Calculated properties

| formula | space group | case | theory | remark | electron affinity [eV] |
|---|---|---|---|---|---|
| (110) In2SnSe surface | I-42d | 4.5 Å slab | WC | - | 3.60 |
| CoC4N2H4Cl2 | - | As substituting for C in a sheet, 1 in 8 | r2SCAN meta-GGA | doubtful: the run may have ended in a false, metastable or unconverged electronic or spin state | 4.38 |
| Zn2SiO4 (zinc orthosilicate) | I-42m | (101) surface, 8.1 Å slab | SCAN | - | 4.00 |
| Cu2O3 | Fdd2 | (010) surface, 8.9 Å film | HSE06 hybrid DFT | - | 6.42 |
| La2Ti2O7 (lanthanum dititanate) | - | (110) film, approximately 12 Å thick, indexed in the ordered unit cell, with Se on the outermost O sites | LDA+SOC | - | 3.67 |
| MgBe2S3 | Cc | (010) surface, 10.9 Å film | LAK | - | 2.29 |
| (11-20) Al2BP2As surface | P3m1 | 3.7 Å slab | TPSS | - | 3.86 |
| Al2CO (aluminium monoxycarbide) | I-42d | (110) surface, 4.7 Å slab | DFT-LDA | - | 4.58 |